r2SCAN predicts that diffusion of the Si vacancy in bulk fluorite CoSi2 (remark: not checked against measurements) has a migration barrier Em of 1.91 eV.

r2SCAN+rVV10 gives a freestanding (001)-oriented Hf0.5Zr0.5O2 thin film 6 cation layers thick, cut from the ferroelectric orthorhombic Pca2_1 phase (spontaneous polarization along c, Hf/Zr/Hf/Zr plane sequence, 4 H2O/26 Å² adsorbed on each face, 1 H⁺/26 Å² shifted from the + face to the − face) (remark: not checked against measurements) a cation interlayer distance d_1,2, counted from the positive polar face of 2.523 Å, a cation interlayer distance d_2,3, counted from the positive polar face of 2.518 Å, a cation interlayer distance d_3,4, counted from the positive polar face of 2.524 Å, a cation interlayer distance d_4,5, counted from the positive polar face of 2.532 Å and a cation interlayer distance d_5,6, counted from the positive polar face of 2.510 Å.

transition-state theory on rev-vdW-DF2//r2SCAN+rVV10 gives the reaction SiH4(g) → SiH3* + H* (dissociative adsorption) at the two atoms of one dimer (bare Si and bare Si) on clean Si0.75Ge0.25(001) 2x1 (periodic surface cell, 2.41 nm²) (remark: r2SCAN+rVV10 missed its lab check on barriers; one random arrangement of the alloy) a log10 of the rate constant in s⁻¹ from the adsorbed state at 800 °C of 10.5.

transition-state theory on ωB97M(2)//PBE0-D3(BJ) predicts that the gas-phase reaction SnI4 + H2O → SnI3(OH) + HI (remark: not checked against measurements; the barrier from the reactants' complex may be much higher) has a log10(k_obs/s⁻¹) under pseudo-first-order conditions, 100 Pa co-reactant, 200 °C of -6.7, a log10(k_obs/s⁻¹) under pseudo-first-order conditions, 100 Pa co-reactant, 300 °C of -4.9 and a log10(k_obs/s⁻¹) under pseudo-first-order conditions, 100 Pa co-reactant, 400 °C of -3.6.

HISS predicts that nitrogen incorporated in place of oxygen in an amorphous oxide of In, Ga and Zn in the atomic ratio 2:1:1 (in place of an O atom that was bonded to four In atoms at 2.10, 2.17, 2.19 and 2.38 Å) (remark: a learned potential made the glass; not checked against measurements, and a related check on crystals missed; one site in one model; includes a lasting rearrangement of the glass) has a transition level (1+/1−) below Ec of 1.43 eV and a transition level (1+/1−) above Ev of 1.94 eV.

r2SCAN with spin–orbit coupling + Boltzmann transport with a constant mean free path predicts that tetragonal Al1 Ba1 F1 Ge1 in P4/nmm (after r2SCAN structural relaxation) (remark: not checked against measurements) has a transverse ordinary magnetoresistance Δρ/ρ0 (three-axis mean, B × mean free path = 100 T·nm) of 7.2 %, a transverse ordinary magnetoresistance Δρ/ρ0 (three-axis mean, B × mean free path = 1000 T·nm) of 200 %, an orbital Δρ∥/ρ0 averaged over three axes at Bℓ = 100 T·nm of 4.8 % and an orbital Δρ∥/ρ0 averaged over three axes at Bℓ = 1000 T·nm of 36 %.

CCSD(T)//PBE0-D3(BJ) predicts that the gas-phase reaction [InMe2(SH)]2 → 2 InMe2(SH) (remark: not checked against measurements) has a reaction enthalpy for dissociation at 298 K of 140.3 kJ mol⁻¹.

rev-vdW-DF2//r2SCAN+rVV10 predicts that the etch step (*NH)(*O)2SiF + H2O(g) → (*NH)(*O)SiF(OH) + *OH (H2O breaking the Si-O back bond; NH in place of one of the site's O neighbours) on SiO2(101) surface in the α-cristobalite phase with a silanol number of 4.9 OH/nm² (single silanols) (supercell cross-section 1.63 nm²) (remark: r2SCAN+rVV10 missed its lab check on barriers; a higher saddle may lie on the way) has an activation barrier relative to the adsorbed reactants of 1.67 eV, a barrier height relative to the separated reactants of 1.03 eV and a reverse activation barrier of 1.05 eV.

LAK predicts that tetragonal La1 Ni9 Si2 in I41/amd (after r2SCAN structural relaxation) has a ballistic-limit conductance per cross-sectional area, current crossing the (001) plane of 0.512 ×10¹⁵ S/m², a ballistic-limit conductance per cross-sectional area, current crossing the (100) plane of 0.280 ×10¹⁵ S/m², a ballistic-limit conductance per cross-sectional area, current crossing the (110) plane of 0.298 ×10¹⁵ S/m², a ballistic-limit conductance per cross-sectional area, current crossing the (101) plane of 0.463 ×10¹⁵ S/m² and a ballistic-limit conductance per cross-sectional area, current crossing the (111) plane of 0.436 ×10¹⁵ S/m².

scalar-relativistic Hartree-Fock predicts that the beryllium–thallium neutral-atom pair in isolation (b = 0 trajectory on the lowest electronic state found, as a function of relative translational energy) (remark: not checked against measurements; lacks spin-orbit coupling, which matters here) has a r_min(E = 1 eV) of 2.045 Å, a r_min(E = 3 eV) of 1.752 Å, a r_min(E = 10 eV) of 1.422 Å, a r_min(E = 30 eV) of 1.130 Å, a r_min(E = 100 eV) of 0.845 Å and a r_min(E = 300 eV) of 0.616 Å.

r2SCAN predicts that an O atom (bonded to 2 In and 1 Zn; 3.98 Å from the defect) at interstitial H (charge -1; as a hydroxyl; nearest metals Zn at 2.5 Å, Ga at 2.6 Å, In at 2.8 Å, In at 2.9 Å and In at 3.0 Å) in amorphous In-Ga-Zn oxide (In:Ga:Zn = 2:3:1) (remark: not checked against measurements; a learned potential made the glass; metals trap two of the electrons, and in HSE06 such forms are almost never as stable as charge +1; includes a lasting rearrangement of the glass; without the cell's charged background, about 0.2 eV higher per unit of positive charge; with the core hole its sign may differ) has an O 1s XPS binding energy shift (initial-state approximation) referenced to the mean of all O sites in the defect-free film of -0.35 eV and an initial-state ΔBE(O 1s) vs. the same atom without the defect of 0.07 eV.

PBE0-D3(BJ)//ωB97X-D3(BJ) gives the gas-phase dissociative ionization e⁻ + AlCpCl → AlCp⁺ + Cl + 2 e⁻ (remark: not checked against measurements) a thermodynamic threshold (T = 0 K) of 10.35 eV.

r2SCAN+rVV10//rev-vdW-DF2 gives the decomposition of the BO adsorbate to B and O adatoms on mixed Ni/Si-terminated NiSi(111) (remark: not checked against measurements) an energy of reaction with all species adsorbed separately of -0.05 eV.

PBEsol ΔSCF on HSE06 geometries predicts that an N atom (bonded to 3 Si at 1.71 to 1.79 Å; 3.1 Å from the defect's centre; 3.9 Å into the amorphous Si3N4 from the interface) at an N vacancy (charge +1; 5.8 Å into the amorphous Si3N4 from the interface) in a stack of Si3N4 capped with SiO2 (remark: atoms' shifts narrowly missed their lab check; one small model of the interface; atoms move off their sites) has a screening part of the defect-induced N 1s core-level shift (same atom, with vs. without the defect) of -0.01 eV.

optB88-vdW//rev-vdW-DF2 gives the reaction Mo((CH3)3CN)2Cl2* + Zn(C2H5)2* → Mo((CH3)3CN)2Cl* + Zn(C2H5)2Cl* on Mo(110) (remark: the same calculation in rev-vdW-DF2 missed its lab check; close to its periodic image, so may depend on the cell's size; the barrier may be far too high, as the path may not begin at the reactant's lowest pose; only an estimate, as no saddle converged; a reactant or product has no intact minimum) a reaction barrier referenced to the separately adsorbed reactants of 1.24 eV.

scalar-relativistic CCSD(T) predicts that the sulfur–bromine neutral-atom pair in isolation (b = 0 trajectory on the lowest electronic state found, as a function of relative translational energy) (remark: not checked against measurements) has a r_min(E = 1 eV) of 1.701 Å, a r_min(E = 3 eV) of 1.629 Å, a r_min(E = 10 eV) of 1.478 Å, a r_min(E = 30 eV) of 1.281 Å, a r_min(E = 100 eV) of 1.015 Å and a r_min(E = 300 eV) of 0.749 Å.

RPBE//rev-vdW-DF2 predicts that the reaction SiH3Cl* → SiH3* + Cl* on Si-terminated ZrSi2(021) (axes c < a < b) (remark: not checked against measurements) has an energy of reaction with all species adsorbed separately of -1.26 eV.

ωB97M-V/C-PCM//B3LYP-D4 predicts that the aqueous oxidation of the Si-Ge bond of Si(GeH3)(OH)2-GeH3 (a cluster model of SiGe) by peracetic acid with HF (3 further explicit waters, etchant at 1 mol/L, its parts already together, multistep oxidation) (remark: this method missed its lab check; the change with temperature is unreliable; ωB97M-V's barriers for Ge and SiGe are far above those from measured etch rates) has a log10 of the Eyring rate constant per bond (s⁻¹) at 80 °C and 1 M preassociated etchant of -1.2.

r2SCAN ΔSCF on r2SCAN+rVV10 geometries predicts that an O atom (bonded to C; O-C 1.19 Å) of intact adsorbed dicobalt hexacarbonyl tert-butylacetylene on bare Rh(111) (coverage 1.01 per nm²) (remark: not checked against measurements; at best metastable, as a reacted form is lower) has a core-level O 1s binding-energy shift (relative to O bonded to C in gaseous CCTBA, after adding the adsorbate-free surface's work function) of -3.09 eV, an initial-state part of the O 1s shift (relative to O bonded to C in gaseous CCTBA, after adding the adsorbate-free surface's work function) of -0.29 eV and a final-state (screening) part of the O 1s shift (relative to O bonded to C in gaseous CCTBA, after adding the adsorbate-free surface's work function) of -2.80 eV.

scalar-relativistic Hartree-Fock predicts that the magnesium–cesium neutral-atom pair in isolation (lowest electronic state found, relative to the separated-atom limit) (remark: not checked against measurements) has an interaction potential at an internuclear distance of 3 Å of 1.183 eV, an interaction potential at an internuclear distance of 3.25 Å of 0.719 eV, an interaction potential at an internuclear distance of 3.5 Å of 0.426 eV and an interaction potential at an internuclear distance of 3.75 Å of 0.246 eV.

harmonic transition-state theory on r2SCAN+rVV10//rev-vdW-DF2 gives the fragmentation of adsorbed CH2CN into CH2 and CN adspecies on Si-terminated TaSi2(10-12) (remark: the same calculation in rev-vdW-DF2 missed its lab check on barriers; the surface itself rearranges) a log10 of the forward rate coefficient in s⁻¹ at 200 °C of 10.0, a log10 of the forward rate coefficient in s⁻¹ at 300 °C of 10.5, a log10 of the forward rate coefficient in s⁻¹ at 400 °C of 10.9 and a log₁₀(k_−1/s⁻¹), reverse step, per site with θ = 1 for each reacting adsorbate, T = 300 °C of 8.8.

r2SCAN+rVV10 predicts that Be-doped, O-deficient tetragonal ZrO2 (P42/nmc) with Be on 3.12% of cation sites and compensating vacancies on 1.56% of O sites (in-plane lattice fixed to the polar phase's (001) plane at -2% biaxial strain, most stable orientation of this phase, one Zr31BeO63 special quasirandom structure) has a mean Born charge of beryllium of 2.02 e, a mean Born charge of zirconium of 5.42 e and a mean Born charge of oxygen of -2.70 e.

r2SCAN predicts that a Ga atom (bonded to 5 O; 4.00 Å from the defect) at an O vacancy holding one H (charge -1; as H on metal; the missing O was bonded to 3 Ga; nearest metals Ga at 1.6 Å, In at 1.8 Å, Ga at 2.1 Å, Ga at 3.1 Å and Ga at 3.4 Å) in amorphous In-Ga oxide (In:Ga = 1:5) (remark: such values missed their lab check; a learned potential made the glass; metals trap two of the electrons, and in HSE06 such forms are almost never as stable as charge +1; the sign means little, as η is near 1) has a gallium-71 quadrupolar coupling C_Q of -12.3 MHz and an electric-field-gradient (EFG) asymmetry η of 0.94.

PBEsol predicts that the band of the Si-H stretch of SiH bonded to Cl and two Ge (one mode per cell) at the reacting site before the step Cl* + H* → HCl(g) (with both atoms from the first of two neighbouring top atoms that aren't dimerised (SiH-Cl and SiH-H); each site atom also has an outer H) on otherwise H-covered Ge(001)-2×1, with its top layer of Si (supercell cross-section 2.6 nm²) (remark: not checked against measurements; rough, from few k-points) has an IR intensity per cell summed over both in-plane directions of 310 km/mol.

B2GP-PLYP-D3(BJ)//ωB97X-D3(BJ) gives the gas-phase dissociative ionization e⁻ + IrOF4 → IrF4⁺ + O + 2 e⁻ (remark: not checked against measurements; a ground state's spin is unsure) a thermodynamic threshold (T = 0 K) of 14.89 eV.

r2SCAN with half a core hole predicts that an O atom (of a hydroxyl; neighbours Zn at 2.16 Å (which has 4 O), In at 2.25 Å (5 O), Zn at 2.26 Å (5 O); H at 0.974 Å; 0.97 Å from the defect) at interstitial H (charge +1; as a hydroxyl; nearest metals Zn at 2.2 Å, Zn at 2.3 Å, In at 2.7 Å, In at 2.8 Å and Zn at 2.9 Å) in a-InZnO (In:Zn = 1:3) (spectral broadening 1 eV, measured ZnO peak used as the energy calibration standard) (remark: not checked against measurements; a learned potential made the glass) has an oxygen K-edge photoabsorption cross section at peak 1 of 2 of 1.10 Mb and an oxygen K-edge photoabsorption cross section at peak 2 of 2 of 1.18 Mb.

ωB97M-V//ωB97X-D3(BJ) predicts that the reaction CoH(CO)4⁺(g) → Co(CO)4(g) + H⁺(g) (remark: not checked against measurements; the double hybrid and the other functionals disagree; far from the other functionals) has a ΔE_diss(0 K) of 8.29 eV.

ωB97M-V//r2SCAN+rVV10 gives the reaction NH2* + aniline → NHPh* + NH3 on amorphous Si3N4 with 4.3 NH2 and 4.3 NH per nm² (1.16 nm² cell) (remark: r2SCAN+rVV10 missed its lab check on barriers; its edge-sharing tetrahedra may be unusually reactive; one patch of a glass that a learned potential made; the adsorbed and transition states count from slightly different forms of the surface; the slab has a lower form) an activation energy from the adsorbed state of 1.95 eV.

r2SCAN+rVV10//rev-vdW-DF2 gives the reaction CH2CH* → CH2* + CH* on Si/Ti-terminated C54-TiSi2(131) (axes a < b < c) (remark: the same calculation in rev-vdW-DF2 missed its lab check) a barrier height from the adsorbed reactant to the transition state of 1.32 eV.

r2SCAN + transition-state theory with a kT/h prefactor predicts that an N dangling bond (backed by three Ga) near the interface of Si3N4 on the polar faces of GaN (0.8 Å into the GaN from interface 2, the N face, (000-1), of GaN against Si3N4, total charge 0, reaction: N-H → bare N + H on a nearby anion) (remark: one path at one site in one model; not checked against measurements) has a log10 kf (kf in s⁻¹, ZPE-corrected) at 125 °C of 5.6, a log10 kf (kf in s⁻¹, ZPE-corrected) at 400 °C of 8.8, a log10 k_−1 (k_−1 in s⁻¹, reverse step, ZPE-corrected) at 125 °C of 6.9 and a log10 k_−1 (k_−1 in s⁻¹, reverse step, ZPE-corrected) at 400 °C of 9.6.

r2SCAN with semicore states gives a Ga atom (bonded to 5 O at 1.82 to 2.12 Å) in amorphous InGaZnO4 (cooled at 270 K/ps) (defect-free, quenched sample 3) (remark: such values missed their lab check; a learned potential made the glass; the sign means little, as η is near 1) a gallium-71 quadrupolar coupling C_Q of 25.5 MHz.

optB88-vdW//rev-vdW-DF2 predicts that BN on the Al/Co-terminated (110) surface of CoAl (remark: the same calculation in rev-vdW-DF2 missed its lab check) has an energy of formation from BH3(g), NH3(g) and H2(g) of -1.07 eV.